Compound & Space group & System & Method & Specific surface energy [J/m^2] \\
\hline
Sr$_{23}$HgZr$_{4}$O$_{32}$ & Amm2 & (010) facet & r²SCAN & 1.24 \\